Simulation summary

* KBa4B3N6 (Im-3m): r²SCAN heat of formation -1.15 eV/atom
* Ba2SbCl (R-3m, #166): r2SCAN+rVV10 with independent particles and HSE06's gap, at long wavelengths long-wavelength birefringence in the independent-particle approximation 0.017, long-wavelength refractive index (IPA) 2.54
* orthorhombic perovskite CaTiO3, gap: G0W0, wavelength: 589, thickness: 500: an independent-particle absorption spectrum (r2SCAN, shifted to G0W0's gap) theoretical offset of the absorption edge above Eg 0.04 eV, n(589 nm) 2.27, birefringence Δn at 589 nm 0.005; vs lab value: refractive index 2.34 (perovskite, mean index), size of the birefringence 0.017 (perovskite, at 589 nm)
* ZrAs (Fm-3m): r²SCAN ρph(300 K) along the best-conducting direction (r2SCAN) 41.07 uOhm cm
* AgCuS (Cmcm, #63), carriers: electrons: HSE06 with spin-orbit coupling where it matters electron effective mass 0.59 m_e
* AgPtO3 (Cmmm): HSE06 heat of formation -0.24 eV/atom
* PdZn2 (Pnma, #62): LDA heat of formation -0.45 eV/atom
* β-C2H2O4: r2SCAN+D4 calculated density 2.04 g/cm³, energy above the convex hull of competing phases 100 meV per atom
* RuOs3Si4 (R3, #146): r²SCAN calculated density 12.20 g/cm³, energy above the convex hull of competing phases -2 meV per atom, cohesive energy Ec 6.62 eV/atom
* SrBe3O4 (P-62c): r²SCAN optical dielectric constant 2.98
* Rb2LiPS4 (C2/c): r²SCAN volume 27.9 Å^3/atom
* Li2Au (P6/mmm, #191): r²SCAN calculated density 7.87 g/cm³, cohesive energy Ec 2.64 eV/atom, electronic density of states at the Fermi level N(EF) 0.345 per eV per atom
* Zr2NBr2 (P-3m1, #164): rev-vdW-DF2 calculated density 6.05 g/cm³, energy above the convex hull of competing phases 4 meV per atom, electronic density of states at the Fermi level N(EF) 0.28 per eV per atom
* YPt5P (P4/mmm): PBEsol theoretical bandgap energy 0.00 eV
* BaSrTi2O6 (Cm, #8): r2SCANh heat of formation -3.45 eV/atom
* CsTi2Cu2As4 (C222): r2SCAN, from the Fermi surface mean plasma frequency 1.43 eV